[r2SCAN meta-GGA] tetragonal AlSr2O3F [P4/nmm]: magnetic moment per atom = 0.0 μB per atom
[r2SCAN meta-GGA] Sc2RuAl3 [P63/mmc] (remark: the magnetic order is undecided): magnetic moment per atom = 0.1 μB per atom
[r2SCAN+rVV10] tetragonal ordered Mg0.2Zn0.8Te [I-4]: magnetic moment per atom = 0.0 μB per atom
[r2SCAN meta-GGA] orthorhombic CuErPbSe3 [Pnma] (remark: 4f moments left out): magnetic moment per atom = 0.0 μB per atom